Computed values

| compound | system | theory | remark | result |
|---|---|---|---|---|
| amorphous In-Ga-Zn oxide (In:Ga:Zn = 4:1:1) | In atom (bonded to 6 O; 3.87 Å from the defect) at an O vacancy holding one H (charge -1; as H on metal; the missing O was bonded to 4 In; nearest metals In at 1.8 Å, In at 2.1 Å, In at 2.5 Å, In at 2.5 Å and Ga at 3.4 Å) | HSE06 on r2SCAN geometries | such values missed their lab check, which had only other elements; a learned potential made the glass; it may ionize in a larger cell; metals trap two of the electrons, and in HSE06 such forms are almost never as stable as charge +1 | ¹¹⁵In quadrupolar coupling constant C_Q -126 MHz |
| glassy InGaZnO4 | In atom (bonded to 5 O; 2.64 Å from the defect) at an O vacancy holding two H (charge 0; as one H on metal and a hydroxyl; the missing O was bonded to 3 In; nearest metals In at 2.0 Å, In at 2.2 Å, In at 2.3 Å, Zn at 3.0 Å and In at 3.2 Å) | LAK on r2SCAN geometries | such values missed their lab check, which had only other elements; a learned potential made the glass; includes a lasting rearrangement of the glass | ¹¹⁵In quadrupolar coupling constant C_Q -204 MHz |
| a-In–Ga–Zn–O with cation ratio In:Ga:Zn = 3:2:1 | In atom (bonded to 5 O; 3.67 Å from the defect) at an O vacancy (charge 0; the missing O was bonded to 3 In and 1 Zn; nearest metals In at 1.9 Å, Zn at 1.9 Å, In at 2.1 Å, In at 3.2 Å and Zn at 3.5 Å) | HSE06 on r2SCAN geometries | such values missed their lab check, which had only other elements; a learned potential made the glass; it may ionize in a larger cell | ¹¹⁵In quadrupolar coupling constant C_Q -109 MHz |
| amorphous oxide of In and Zn in the atomic ratio 2:1 | In atom (with a share of the trapped electrons; neighbours O at 2.09, 2.16, 2.25 and 2.28 Å; nearest metal In at 2.84 Å; 1.96 Å from the defect) at an O vacancy (charge 0; the missing O was bonded to 4 In; nearest metals In at 1.4 Å, In at 2.0 Å, In at 2.4 Å, In at 2.8 Å and Zn at 3.7 Å) | r2SCAN meta-GGA | such values missed their lab check, which had only other elements; a learned potential made the glass | ¹¹⁵In quadrupolar coupling constant C_Q -272 MHz; electric-field-gradient (EFG) asymmetry η 0.14 |